* OsSbS [Fdd2, no. 43]: an optimally tuned hybrid (PBE-based) tuned share of exact exchange at short range 13.9 %, spread of the Wannier function that it's tuned on 4.73 Å²